r²SCAN predicts that Zr$_{2}$Se (P6$_{3}$/mmc, #194) has a plasma frequency of 1.85 eV, a rms Fermi velocity of 2.43 ×10⁵ m/s, a resistivity times mean free path of 37.8 ×10⁻¹⁶ Ω m², a lowest plasma frequency of 1.53 eV, a highest plasma frequency of 1.99 eV and a resistivity times mean free path along best axis of 34.4 ×10⁻¹⁶ Ω m².
r2SCAN+rVV10 shifted to the HSE06 gap gives Ge2SiF8 (C2/m) a refractive index at 589 nm (at 20° from c) of 1.54, a refractive index at 589 nm (at 13° from a) of 1.58 and a refractive index at 589 nm (along b) of 1.59.